First-principles data

According to PBE, Ru2RhNi [P3m1] has a formation energy per atom of 0.04 eV/atom.
At the PBEsol level, GaAlNP [P3m1] (+1.2% uniaxial strain along [11-20]) shows a ⟨ε⊥⟩ of -0.321 %.
At the PET-OMAD-S+D3(BJ) (machine-learned potential) level, Ga2AlN3 [P3m1] shows a c44 of 90.03 GPa.
At the PBEsol level, lanthanum scandium oxide (LaScO3) [P6_3/mmc] (under uniaxial strain of +1% in the [0001] direction) (remark: without LO-TO splitting) shows a highest-frequency Γ mode without LO–TO splitting of 675 cm⁻¹.
At the PBE level, Sc2InAlN4 [P2/m] (remark: doubtful) shows a mh* (harmonic average over directions) of 0.462 m_e.
According to r2SCAN, trimolybdenum silicide (Mo3Si) [Fm-3m] (lattice fixed to that of Fe3Si) has a DOS within ~0.2 eV of EF of 0.470 states/eV per atom and an avg. Fermi velocity vF of 6.338 10⁵ m/s.
According to PBE, WTaSi2 [P-6m2] has a DOS within ~0.2 eV of EF of 0.506 states/eV per atom and an avg. Fermi velocity vF of 4.606 10⁵ m/s.
According to PBE+D3(BJ), tetragonal Bi2Pd (+1.2% (001) biaxial strain) has a unit-cell parameter a of 3.415 Å, a unit-cell parameter c of 12.50 Å, a density of 11.95 g/cm³, a mean NN distance of 2.975 Å, a shortest Pd–neighbor distance in the first coordination shell of 2.975 Å and a maximum first-shell Pd–neighbour separation r_max of 2.975 Å. Measurements on unstrained Bi2Pd (β, I4/mmm) find a = 3.362, c = 12.983 Å and a density of 11.87 g/cm³ (X-ray density).
At the MACE-MPA-0 (machine-learned potential) level, Ce2CuS4 [I4/mmm] shows a bulk modulus B of 71 GPa.
At the PBE+rVV10L level, gray As [R-3m] (at 2 GPa, started as C2/m) (remark: doubtful: it includes the strain energy of another functional's geometry) shows an enthalpy difference with respect to the Cmce structure of -49.12 meV per atom.
According to LDA, Au3AsS3 [R3c] (remark: doubtful: it includes the strain energy of another functional's geometry) has a formation energy per atom of -0.09 eV/atom.
According to PBE, elemental selenium (Se) [P3_121] (remark: doubtful: it relaxed to a cell whose proportions differ from the given one's by over 8%) has a c44 of 22.86 GPa, a ν_VRH of 0.240, a polycrystalline longitudinal sound velocity of 2.704 km/s, a transverse acoustic velocity vT in polycrystalline form of 1.582 km/s and an elastic-constant Debye temperature TD of 171.6 K. When Se (amorphous) is measured, the Poisson's ratio is 0.331 (298 K), the longitudinal speed of sound is 1.83 km/s and the transverse speed of sound is 0.96 km/s (290 K). When Se (phase not stated) is measured, the Debye temperature is 150 K (calorimetric, at T about half the Debye temperature).
At the PBEsol level, boron monophosphide (BP) [Fm-3m] shows a DOS within ~0.2 eV of EF of 0.374 states/eV per atom, an avg. Fermi velocity vF of 10.94 10⁵ m/s and an energy relative to wurtzite of 972.5 meV per atom.
According to GW (G₀W₀@PBE), ordered Sc0.5Al0.5N [C2/m] (+1.6% (010) biaxial strain) has a calculated band gap Eg of 1.99 eV.
At the PBE level, Sn3C2Ge [I-4m2] (+2% uniaxial strain along [110], other dimensions held) shows an E_strain of 3.180 meV per atom and an axial stress under uniaxial loading (tensile positive) of 2.486 GPa.
According to MACE-MPA-0 (machine-learned potential), barium iron tantalate (Ba2FeTaO6) [P4/mmm] (remark: not the ground state) has a modulus of rigidity (Hill average) of 80.89 GPa, a Young's modulus (Voigt–Reuss–Hill average) of 203.8 GPa, a c11 of 271.9 GPa, a c12 of 95.58 GPa, a c13 of 92.94 GPa and a c33 of 186.1 GPa.